Simulation summary

Crystal & System & Method & d$_{min}$(Ti_ads-Cu_surf) [Å] & d$_{min}$(N_ads-Cu_surf) [Å] & Largest Ti-N bond length change upon adsorption [Å] & Largest C-N bond length change upon adsorption [Å] & Largest C-H bond length change upon adsorption [Å] \\
\hline
Ti(NMe2)4 adsorbed on bare Cu(111) & coverage 0.67 per nm², intact & r²SCAN+rVV10 & 3.09 & 2.12 & 0.108 & 0.025 & -0.011 \\